{"compound": "ordered MoS0.5SeTe0.5", "space_group": "Cm", "system": "sheet, 1 layer", "method": "DFT-PBEsol", "remark": "doubtful: it includes the strain energy of another functional's geometry", "formation energy [eV/atom]": -0.7}
{"compound": "Cd3S2Te", "space_group": "C2/c", "method": "PET-OMAD-S+D3(BJ) (machine-learned potential)", "formation energy [eV/atom]": -0.5}